| crystal | symmetry | case | functional | net magnetization [Bohr magnetons per atom] |
|---|---|---|---|---|
| Fe2CoNi | P4/mmm | - | DFT-LDA | 1.76 |
| Mn6ZnGe | P4/mmm | on the lattice of Mn6SnGe | DFT (PBE) | 1.77 |